At the r2SCAN+rVV10 with HSE06 band edges level, P-3m1 CaI2(0001) on Pnma BaI2(001) shows a valence band offset E_v(CaI2) − E_v(BaI2) of -1.20 eV and a conduction band offset E_c(CaI2) − E_c(BaI2) of -0.815 eV.

At the r2SCAN+rVV10 with HSE06 band edges level, the BaMoO4(101)/CdP2(100) heterojunction shows a valence band offset E_v(BaMoO4) − E_v(CdP2) of -3.18 eV and a conduction band offset E_c(BaMoO4) − E_c(CdP2) of 0.233 eV.

At the r2SCAN+rVV10 with HSE06 band edges level, the CaS(100)/BaO(100) heterojunction, lattice match 2 shows a valence band offset E_v(CaS) − E_v(BaO) of -0.0648 eV and a conduction band offset E_c(CaS) − E_c(BaO) of 0.104 eV.

According to r2SCAN+rVV10 with HSE06 band edges, the BaTe2(100)/hexagonal CdSe(10-10) heterojunction has a valence band offset E_v(BaTe2) − E_v(CdSe) of 1.46 eV and a conduction band offset E_c(BaTe2) − E_c(CdSe) of 1.08 eV.